crystal	space group	system	method	result
MgGaZn₂	C2/m, no. 12	-	DFT (PBEsol)	density of states within about 0.4 eV of the Fermi level 0.321 states/eV per atom; shear modulus (Hill average) 16.04 GPa; Young's modulus (Hill average) 44.34 GPa; highest zone-centre vibration of the computed cell 276.4 cm⁻¹; Poisson's ratio (Hill average) 0.382; longitudinal speed of sound in a polycrystal 3.841 km/s
Pt₆PdCoSi₂Ge₂	P1, no. 1	SL with (m, n) = (2, 2)	DFT (PBEsol)	density of states within about 0.4 eV of the Fermi level 0.344 states/eV per atom